[DFT (r2SCAN)] Mn4P6ON12 (space group I-43m, #217), temp. 600 K: third- to second-order force ratio F3/F2 in percent at classical thermal displacements = 16, four-phonon scattering as a percentage of all scattering of heat-carrying phonons = 8, percentage of κ_lat carried by phonon coherences = 5
[DFT (r2SCAN)] La3BeVS7 (space group P63), at 300 K: third- to second-order force ratio F3/F2 in percent at classical thermal displacements = 19, four-phonon scattering as a percentage of all scattering of heat-carrying phonons = 5, percentage of κ_lat carried by phonon coherences = 12
[r²SCAN+rVV10] ordered Hg0.25Cd0.75Te (space group I-42m, #121), temp. 300 K: third- to second-order force ratio F3/F2 in percent at classical thermal displacements = 25, four-phonon scattering as a percentage of all scattering of heat-carrying phonons = 35, percentage of κ_lat carried by phonon coherences = 8
[DFT (r2SCAN)] Bi2W3O10(TeO3)2 (space group C2/c), at 600 K: third- to second-order force ratio F3/F2 in percent at classical thermal displacements = 20, four-phonon scattering as a percentage of all scattering of heat-carrying phonons = 20, percentage of κ_lat carried by phonon coherences = 68
[r²SCAN+U] MgCo2V2O8 (space group C2/m, #12), temp. 300 K: third- to second-order force ratio F3/F2 in percent at classical thermal displacements = 15, four-phonon scattering as a percentage of all scattering of heat-carrying phonons = 4, percentage of κ_lat carried by phonon coherences = 5
[DFT (r2SCAN)] BZT (Ba3ZnTa2O9), temp. 600 K: third- to second-order force ratio F3/F2 in percent at classical thermal displacements = 20, four-phonon scattering as a percentage of all scattering of heat-carrying phonons = 15, percentage of κ_lat carried by phonon coherences = 24
[DFT (r2SCAN)] AlCrRhO6 (space group P42nm, #102), temp. 600 K: third- to second-order force ratio F3/F2 in percent at classical thermal displacements = 19, four-phonon scattering as a percentage of all scattering of heat-carrying phonons = 7, percentage of κ_lat carried by phonon coherences = 7
[r²SCAN+U] PbCrO(BO3) (space group Pnma, #62), temp. 300 K: third- to second-order force ratio F3/F2 in percent at classical thermal displacements = 13, four-phonon scattering as a percentage of all scattering of heat-carrying phonons = 7, percentage of κ_lat carried by phonon coherences = 4
[DFT (r2SCAN)] Ce2N2Se (space group P-3m1), at 600 K: third- to second-order force ratio F3/F2 in percent at classical thermal displacements = 17, four-phonon scattering as a percentage of all scattering of heat-carrying phonons = 10, percentage of κ_lat carried by phonon coherences = 3
[r²SCAN+rVV10] HfSeS (space group P3m1, #156), temp. 600 K: third- to second-order force ratio F3/F2 in percent at classical thermal displacements = 24, four-phonon scattering as a percentage of all scattering of heat-carrying phonons = 12, percentage of κ_lat carried by phonon coherences = 2
[DFT (r2SCAN)] half-Heusler HfIrSb (space group F-43m, #216), temp. 300 K: third- to second-order force ratio F3/F2 in percent at classical thermal displacements = 12, four-phonon scattering as a percentage of all scattering of heat-carrying phonons = 7, percentage of κ_lat carried by phonon coherences = 0.00
[r²SCAN+U] FeIn(AsO4)2 (space group I-4m2), at 300 K: third- to second-order force ratio F3/F2 in percent at classical thermal displacements = 14, four-phonon scattering as a percentage of all scattering of heat-carrying phonons = 10, percentage of κ_lat carried by phonon coherences = 16